Within PET-OMat-S (machine-learned potential), tetragonal Hf2CuNi3Al2 (space group P-4m2) is found to have a V/N of 14.2 Å³/atom. Ga3AlN4 (space group I-42m) (-1.5% uniaxial strain along [001]) was studied in CHGNet 0.3.0 (machine-learned potential) (remark: without LO-TO splitting), where its highest optical phonon frequency at Γ equals 636 cm-1. Within BLYP, TiNbMoAl (space group P4mm) is found to have a theoretical bandgap energy of 0.00 eV. α-MgCl2 (strained +3.6% in shear between [1-100] and [11-20]) was studied in HSE06+BSE, where its binding energy of the lowest zero-momentum exciton equals 0.639 eV, its lowest bright exciton energy equals 6.389 eV and its n_BSE(589 nm) equals 1.828. Experimentally, unstrained MgCl2 (R-3m) has a refractive index of 1.59 (298 K). Rb4ClBr3 (space group Pm-3m) (+2.4% uniaxial strain along [110], other dimensions held) was studied in WC, where its theoretical bandgap energy equals 4.27 eV. Within DFT (r2SCAN), chalcopyrite CuAlS2 (+3% [001] uniaxial strain) is found to have a mean ε_trans of -1.140 %. Within DFT (r2SCAN), HgZnSn2Sb4 (space group I-4) (+3% shear strain between [110] and [001]) (remark: without LO-TO splitting) is found to have a highest optical phonon frequency at Γ of 188 cm-1. Within SevenNet-l3i5 (machine-learned potential), monoclinic Cu2HgSiSeS2Te (space group Cm) (-0.5% [100] uniaxial strain) is found to have an E_strain of 0.134 meV per atom and a uniaxial stress (tension positive) of -0.375 GPa.